gas-phase dissociative electron attachment e⁻ + ZrEt → Zr⁻ + C2H5 by ωB97M-V//ωB97X-D3(BJ) (remark: not checked against measurements; a ground state's spin is unsure; an atom's spin-orbit lowering may be too small) -> thermochemical threshold at 0 K 2.04 eV
the gas-phase dissociative electron attachment e⁻ + ZnCl(OCH2CF3) → ZnCl⁻ + OCH2CF3 by r2SCAN-D4//ωB97X-D3(BJ) (remark: not checked against measurements) -> thermochemical threshold at 0 K 1.50 eV
gas-phase dissociative ionization e⁻ + RhCp(CO)(CNMe) → RhCp(CO)⁺ + CNMe + 2 e⁻, CNMe: methyl isocyanide by PBE0-D3(BJ)//ωB97X-D3(BJ) (remark: not checked against measurements) -> thermochemical threshold at 0 K 9.23 eV
gas-phase dissociative ionization e⁻ + phenol → OPh + H⁺ + 2 e⁻ by ωB97M-V//ωB97X-D3(BJ) -> thermochemical threshold at 0 K 17.12 eV
process NCO(g) + e⁻ → CO(g) + N⁺(g) + 2e⁻, parent molecule: the neutral radical of the isocyanato ligand by ωB97M-V//ωB97X-D3(BJ) (remark: not checked against measurements) -> thermochemical threshold at 0 K 17.03 eV
gas-phase dissociative electron attachment e⁻ + NMe3 → NMe2⁻ + CH3, parent molecule: trimethylamine by r2SCAN-D4//ωB97X-D3(BJ) (remark: not checked against measurements) -> thermochemical threshold at 0 K 2.49 eV
gas-phase dissociative ionization e⁻ + Rh(C5Me5)(C2H4) → Rh(C5Me5)⁺ + C2H4 + 2 e⁻ by ωB97M-V//ωB97X-D3(BJ) (remark: not checked against measurements) -> thermochemical threshold at 0 K 7.50 eV
gas-phase dissociative ionization e⁻ + EtPO3H2 → CH3CH2P(O)OH + OH⁺ + 2 e⁻, parent molecule: ethylphosphonic acid by r2SCAN-D4//ωB97X-D3(BJ) (remark: not checked against measurements) -> thermochemical threshold at 0 K 17.85 eV